Calculations on a surface Zn atom (bonded to 3 O, and to N of the adsorbate; 0.1 Å above the adsorbate-free surface's top heavy atom; one of 2 alike) beside the adsorbed product of the step SiH2(NEt2)2 → SiH2(NEt2)* + NEt2* on ZnO(10-10) (wurtzite, clean surface) (areal coverage of 0.75 per square nanometer) with r2SCAN+rVV10 (remark: the product may have lower forms) yield a smallest bonded Zn–O distance of 1.93 Å, a d_max(Zn–O) of 2.02 Å and a substrate–adsorbate bond distance d(Zn–N) of 2.08 Å.
With r2SCAN+rVV10, we obtain for a Zn atom (bonded to 3 O of the surface) of the adsorbed product of the step O-H* + O-ZnEt* → (O)2Zn* + C2H6 (earlier: ZnEt2 binds at O-H and loses Et as C2H6) on amorphous InGaZnO4 bearing 6.9 OH groups per square nanometer (areal coverage of 0.86 per square nanometer) (remark: one small patch, and a learned potential made the glass; the surface is metastable, as it has a lower form; the product may have lower forms) a shortest Zn–O bond length to the surface of 1.86 Å, a longest Zn–O bond length to the surface of 2.00 Å and a vertical distance above the highest heavy atom of the adsorbate-free surface of -1.0 Å.